the wurtzite zinc sulfide(10-10) surface [P63mc] (13.1 Å film) was studied in DFT-PBEsol, where its mean NN distance equals 2.278 angstrom, its film thickness measured between the outermost atomic centers equals 11.27 angstrom and its shortest interatomic distance equals 2.198 angstrom.
the AgY(110) surface [Pm-3m] (15.2 Å film) was studied in DFT (r2SCAN), where its mean NN distance equals 3.048 angstrom, its film thickness measured between the outermost atomic centers equals 12.81 angstrom and its shortest interatomic distance equals 2.999 angstrom.
The (11-20) surface of CoAlO3 [R-3] (4.8 Å film) was studied in DFT-PBEsol, where its mean NN distance equals 1.815 angstrom, its film thickness measured between the outermost atomic centers equals 4.274 angstrom and its shortest interatomic distance equals 1.770 angstrom.
the SrMg2N2(11-20) surface [P-3m1] (3.6 Å film) was studied in DFT-PBE, where its mean NN distance equals 2.111 angstrom, its film thickness measured between the outermost atomic centers equals 1.716 angstrom and its shortest interatomic distance equals 2.012 angstrom.
An atomically thin sheet of 2H-niobium disulfide [P63/mmc] (4 layers) was studied in PBE+D3(BJ), where its mean NN distance equals 2.466 angstrom, its height difference Δz between the highest and lowest atoms equals 21.10 angstrom and its mean interlayer d-spacing equals 5.987 angstrom.
Within DFT-PBEsol, the Ru2IrNi2Al5(110) surface [P4mm] (6.3 Å film) is found to have a mean NN distance of 2.491 angstrom, a film thickness measured between the outermost atomic centers of 4.427 angstrom and a shortest interatomic distance of 2.364 angstrom.
Within DFT-PBEsol, the (110) surface of RuCuAl2 [P4/mmm] (6.4 Å film) is found to have a mean NN distance of 2.548 angstrom, a film thickness measured between the outermost atomic centers of 4.357 angstrom and a shortest interatomic distance of 2.507 angstrom.
the MoPt2-type VNi2(001) surface (11.3 Å film) was studied in DFT-PBEsol, where its mean NN distance equals 2.474 angstrom, its film thickness measured between the outermost atomic centers equals 9.902 angstrom and its shortest interatomic distance equals 2.472 angstrom.